First-principles data

Task: estimate the HSE result for the complex formed by antisite silicon on the hafnium sublattice and a vacant hafnium site in zircon-type hafnium(IV) silicate (charge -1, spin 1/2, about C1 symmetry, nucleus: Hf with 8 O at 2.10 to 2.26 Å, 4.55 Å from the atom with the most spin) (remark: the isotropic part lacks core polarization).
Answer: ¹⁷⁷Hf principal hyperfine coupling constant (smallest in magnitude) -1.24 MHz, principal component of A(¹⁷⁷Hf) with the second-largest magnitude -1.33 MHz and hafnium-177 hyperfine interaction tensor eigenvalue farthest from zero -1.42 MHz

Task: estimate the HSE result for the complex formed by a tantalum substitutional on hafnium and a zirconium substitutional on hafnium in monoclinic hafnium dioxide (charge -1, spin 1, about C1 symmetry, nucleus: Hf with 7 O at 2.04 to 2.26 Å, 3.4 Å from the atom with the most spin) (remark: hardly checked against measurements for such a metal; the isotropic part lacks core polarization).
Answer: ¹⁷⁷Hf principal hyperfine coupling constant (smallest in magnitude) 6.17 MHz, principal component of A(¹⁷⁷Hf) with the second-largest magnitude 6.50 MHz and hafnium-177 hyperfine interaction tensor eigenvalue farthest from zero 6.63 MHz